## S substituting for Co at the coincidence interface of B20 CoSi(001) with Ta-terminated WC-type TaN(0001), one solute atom per 1.54 nm², matched at 8:21 surface cells, rotated by 0°, TaN strained by -0.5% and -1.5%
RPBE results
remark: the same calculation in r2SCAN missed its lab check; an idealized interface, with no sites tried inside the TaN; the interface was relaxed in a higher electronic state; a lower, rearranged form on a fracture surface isn't counted; the host has moments that may be an artifact; the conductor would break within itself first
Rice-Wang change in work of separation per solute atom, solute on the CoSi fracture surface (negative if embrittling): -2.02 eV